When the transition state of the gas-phase oxidative addition Ru(cymene) + HF → RuH(cymene)F (singlet path, step 2 of 2; cymene: p-cymene) is calculated with ωB97X-D3(BJ), the F-H distance (bond that the reaction breaks) is 1.02 Å, the F-H Mayer bond order (bond that the reaction breaks) is 0.71, the Ru-F distance (bond that the reaction forms) is 2.36 Å, the Ru-F Mayer bond order (bond that the reaction forms) is 0.20, the Ru-H distance (bond that the reaction forms) is 1.89 Å and the Ru-H Mayer bond order (bond that the reaction forms) is 0.29.
We ran ωB97X-D3(BJ) on the transition state of the gas-phase oxidative addition Rh(EtCp) + HF → RhH(EtCp)F (triplet path) and found that its F-H distance (breaking bond) is 1.40 Å, its F-H Mayer bond order (breaking bond) is 0.28, its Rh-F distance (forming bond) is 2.09 Å, its Rh-F Mayer bond order (forming bond) is 0.44, its Rh-H distance (forming bond) is 1.56 Å and its Rh-H Mayer bond order (forming bond) is 0.64.
We ran ωB97X-D3(BJ) on the reactant complex of the gas-phase oxidative addition PtCl2(CO)2 + HF → PtHCl2F(CO)2 (singlet) and found that its F-H distance (bond that the reaction breaks) is 0.94 Å, its F-H Mayer bond order (bond that the reaction breaks) is 0.91, its Pt-F distance (bond that the reaction forms) is 3.45 Å, its Pt-F Mayer bond order (bond that the reaction forms) is 0.04, its Pt-H distance (bond that the reaction forms) is 3.05 Å and its Pt-H Mayer bond order (bond that the reaction forms) is 0.00.